DFT results

Compound & Symmetry & Case & Theory & Remark & Result \\
\hline
pair of neutral B and K atoms in vacuum & - & spin-polarized (unrestricted), lowest state found & scalar-relativistic LDA & unlike r2SCAN's & number of unpaired electrons (nα − nβ) at r = 0.1 Å 2; number of unpaired electrons (nα − nβ) at r = 0.2 Å 0.00 \\
rutile tin(IV) oxide & - & N_O, charge +2, spin 1/2, about C1 symmetry, nucleus: O with 1 N at 1.40 Å and 3 Sn at 2.20 to 2.44 Å, 1.4 Å from the atom with the most spin & hybrid DFT (HSE06) & this charge is never the stable one & ¹⁷O hyperfine coupling (Axx + Ayy + Azz)/3 -10.1 MHz; oxygen-17 anisotropic hyperfine constant b, defined by A∥ = a + 2b -20.1 MHz; oxygen-17 quadrupole coupling constant (QCC) -13.0 MHz; ηQ 0.81; Voronoi spin population of the atom 0.105 electrons; s-orbital spin population in the atom's PAW sphere 0.001 electrons \\
a regular O atom near the interface of amorphous Al2O3 on ZnO(11-20) & - & 2.1 Å into the amorphous Al2O3 from interface 1, total charge +1, reaction: O-H → H on another O, sought towards the channel's middle & r²SCAN + transition-state theory with a kT/h prefactor & one path at one site in one model; the bonds that change differ from those named; not checked against measurements & order of magnitude, log10(k/s⁻¹), of the forward rate with zero-point vibrational energy correction at 125 °C -5.4; order of magnitude, log10(k/s⁻¹), of the forward rate with zero-point vibrational energy correction at 400 °C 2.3; zero-point-corrected log10 of the reverse reaction rate in s⁻¹ at 125 °C -5.8; zero-point-corrected log10 of the reverse reaction rate in s⁻¹ at 400 °C 2.1 \\
HCHO adsorbed on Ir(111) precovered with 1.9 (MeCp) per nm² & - & 1.61 nm² cell & RPBE//rev-vdW-DF2 & the same calculation in rev-vdW-DF2 missed its lab check on clean surfaces; an adsorbed state may be short-lived; the clean surface's cell may differ in width & adsorption energy difference from the bare surface (positive if weaker) 0.14 eV \\
alpha-SnO & P4/nmm & interstitial N & hybrid DFT (HSE06) & - & closest nitrogen–tin distance, charge state -1 1.97 Å \\
low-density non-crystalline InGaZnO4 (mass density 4.75 g/cm³) & - & O atom (bonded to 1 In, 1 Ga and 1 Zn at 1.86 to 2.20 Å), quenched structure 8, no defects & HSE06 on r²SCAN geometries & such values missed their lab check; a learned potential made the glass & ¹⁷O C_Q 4.67 MHz \\
calcium-doped ZrO2, monoclinic P21/c polymorph, 3.12% cation-site substitution, 1.56% of O sites vacant as compensation & - & no applied stress, one SQS realization with cell contents Zr31CaO63 & DFT (LDA) & not checked against measurements & shortest pseudocubic lattice parameter 5.098 Å; intermediate pseudocubic lattice parameter 5.182 Å; largest pseudocubic lattice parameter 5.254 Å \\
dimer-reconstructed Si(100)-(2×1) surface with each dimer atom capped by one H & - & etch step (*Si)2(*SiH)Si(OH) + H2O(g) + H2O(g) → (*Si)(*SiH)Si(OH)2 + *SiH + H2O(g) (H2O breaking the Si-Si back bond, with a second H2O as the proton's relay), 1.18 nm^2 surface supercell & r²SCAN+rVV10 & - & length of the newly formed Si-O bond in the product 1.65 Å; length of the newly formed Si-H bond in the product 1.49 Å \\
thermal ALD of IrAl on Al/Ir-terminated IrAl(110) from Ir(Me-amd)(CO)2, then Al(CH3CH(CH2)CH3)3 & - & doses: 10 Pa for 2 s then 100 Pa for 10 s, with 5 s purges, Me-amd: N,N'-dimethylacetamidinate & a mean-field microkinetic model on rev-vdW-DF2 (worse than guessing on published processes) & this model missed its lab check; growth from the precursor alone may be false; the precursor already loosens a ligand as it lands; the model has no sink for the precursor's carbon, so any that stays limits growth; no growth of IrAl, with solid C favoured; that may be false, as this functional puts deposition too far uphill; not yet steady & net Al GPC at 100 °C 0.00 atoms/nm²; net Ir GPC at 100 °C 0.086 atoms/nm² \\
NiAl & Pm-3m & free-standing 1.21 nm thick (110) film, 6 atomic layers, with 8.6 H atoms/nm² adsorbed in an ordered layer on the top face & RPBE on rescaled r²SCAN geometries & not checked against measurements & E_ads per H atom (vs. ½ H2, negative = exothermic, ZPE excluded) -0.16 eV \\
the gas-phase ion-pair formation e⁻ + GaEtCl → GaEt⁺ + Cl⁻ + e⁻ & - & - & r²SCAN-D4//ωB97X-D3(BJ) & not checked against measurements & thermodynamic threshold (T = 0 K) 6.96 eV \\
zincite (zinc monoxide) & - & N_O–N_O complex, charge +1, spin 1/2, about C1 symmetry, nucleus: Zn with 3 O at 1.95 to 2.00 Å and 1 Zn at 2.57 Å, 5.25 Å from the atom with the most spin & hybrid DFT (HSE06) & this charge is never the stable one; the isotropic part lacks core polarization & ⁶⁷Zn principal hyperfine coupling constant (smallest in magnitude) 29.0 MHz; zinc-67 hyperfine interaction along the principal axis of intermediate coupling strength 29.1 MHz; largest-magnitude principal value of the ⁶⁷Zn hyperfine tensor 31.6 MHz \\
surface step HCOOH* + Cl* → HCOO* + HCl* on an Rh(111) slab carrying 6.0 preadsorbed Cl atoms per nm² & - & cell cross-section 1.01 nm^2 & harmonic transition-state theory on r²SCAN+rVV10//rev-vdW-DF2 & the same calculation in rev-vdW-DF2 missed its lab check on clean surfaces' barriers; the slab's lower magnetic state isn't used & log10 of the forward rate constant in s⁻¹ at 200 °C, per site at unit coverages 3.8; log10 of the forward rate constant in s⁻¹ at 300 °C, per site at unit coverages 5.3; log10 of the forward rate constant in s⁻¹ at 400 °C, per site at unit coverages 6.5; 300 °C reverse rate constant per site at unit coverages, log10(k/s⁻¹) 8.6 \\
zinc-blende ZnS(110), with one H2S for each top Zn, a third of them split into SH and H & - & surface S atom (bonded to H and Zn; accepting 2 H bonds from S, donating an H bond to S; level with the surface's top heavy atom; one of 2 alike) & HSE06 ΔSCF on r²SCAN+rVV10 geometries & its lab check passed, but had no case like this; the surface is metastable, as it has a lower form & S 2p3/2 XPS binding energy on the vacuum scale with single-line experimental calibration 166.47 eV; XPS chemical shift of S 2p3/2 from the substrate component 0.11 eV \\
wurtzite gallium mononitride & P63mc, hexagonal & F_N–F_N complex, charge state 0 & DFT (r2SCAN) & such values missed their lab check & initial-state N 1s core-level shift ΔEB with respect to the perfect crystal for the atom at 4.2 Å from the defect centre 0.15 eV; initial-state N 1s core-level shift ΔEB with respect to the perfect crystal for the atom at 4.4 Å from the defect centre -0.27 eV; initial-state N 1s core-level shift ΔEB with respect to the perfect crystal for the atom at 4.5 Å from the defect centre -0.27 eV; initial-state N 1s core-level shift ΔEB with respect to the perfect crystal for the atom at 4.6 Å from the defect centre 0.05 eV \\
adsorbate-free Ru (0001) facet & - & surface Ru atom (bonded to 9 Ru, and to Cl of the adsorbate; level with the adsorbate-free surface's top heavy atom; one of 3 alike) beside adsorbed atomic Cl, adsorption density 0.99 nm⁻² & r²SCAN on r²SCAN+rVV10 geometries & - & net Bader charge of the ruthenium atom in the ground state 0.07 e; q_Bader(Ru) with the core hole (hole charge included) -0.20 e \\
MoCl5/α-Al2O3(0001) adsorption system, bare surface & - & coverage 0.73 per nm², reacted: split into MoCl4 (on Al and O) and Cl (on Al), 1 Mo-Cl bond opened & r²SCAN+rVV10 & not checked against measurements; other products may be lower & reactive chemisorption energy, gas-phase reference (negative = exothermic) -3.15 eV \\
single-silanol-terminated (101) surface of α-cristobalite SiO2 with a hydroxyl density of 4.9 nm⁻² & - & etch step (*O)3SiBr + HF(g) → (*O)3SiF + HBr(g) (HF replacing Br), supercell cross-section 1.63 nm² & transition-state theory on HSE06-D3(BJ)//r²SCAN+rVV10 with a ωB97M-V cluster correction & r2SCAN+rVV10 missed its lab check on barriers & log10 reaction rate (s⁻¹ per free site, from gas, 1 Torr, 25 °C) -17.1; log10 reaction rate (s⁻¹ per free site, from gas, 1 Torr, 250 °C) -8.7; log10 reaction rate (s⁻¹ per free site, from gas, 1 Torr, 600 °C) -4.2; log₁₀[k(25 °C)/s⁻¹] for reaction from the adsorbed complex -15.0; log₁₀[k(250 °C)/s⁻¹] for reaction from the adsorbed complex -3.2; log₁₀[k(600 °C)/s⁻¹] for reaction from the adsorbed complex 3.0 \\
electron-impact cracking of Nb(O)H gas to NbO⁺ + H + 2e⁻ & - & - & CCSD(T)//ωB97X-D3(BJ) & not checked against measurements; some of this molecule's thresholds have a large triples correction & thermodynamic threshold (T = 0 K) 9.89 eV \\
the gas-phase dissociation Ni(CO)3(SMe2) → Ni(CO)2(SMe2) + CO & - & - & PBE0-D3(BJ)//ωB97X-D3(BJ) & not checked against measurements & energy required to break the bond at T = 0 K 1.13 eV \\
bare Cu(111) & - & dicarbonyl(cyclopentadienyl)(ethyl)ruthenium adsorbed, 0.88 nm² cell & transition-state theory on rev-vdW-DF2//r²SCAN+rVV10 & this method missed its lab check on desorption & Arrhenius parameter Ea of molecular desorption at 250 °C 0.56 eV; lg(k_des/s⁻¹), molecular desorption, T = 150 °C 10.6; lg(k_des/s⁻¹), molecular desorption, T = 250 °C 11.9; lg(k_des/s⁻¹), molecular desorption, T = 350 °C 12.7 \\
F-terminated m-HfO2(-111) (18.3 F nm⁻²) & - & reaction Hf* + 4 F* + SiBr4(g) → Hf vacancy + HfF3Br(g) + SiFBr3(g) at a top Hf atom (originally bonded to already come out onto the surface, 6.3 Å from its site, and has 6 F), after surface restructuring, in a cell of 1.31 nm² & r²SCAN+rVV10 & this method missed its lab check on which materials etch; the surface has many rebuilt forms, and lower ones may exist; the surface is metastable, as it has a lower form & overall reaction energy, normalized per atom removed 2.48 eV \\
gas-phase ion-pair formation e⁻ + SiMe2Br2 → SiMeBr2⁺ + CH3⁻ + e⁻ & - & - & CCSD(T)//ωB97X-D3(BJ) & not checked against measurements & thermodynamic threshold (T = 0 K) 11.00 eV \\
gas-phase dissociation AlMe(NH2) → AlMe + NH2 & - & - & r²SCAN-D4//ωB97X-D3(BJ) & not checked against measurements & energy required to break the bond at T = 0 K 3.14 eV \\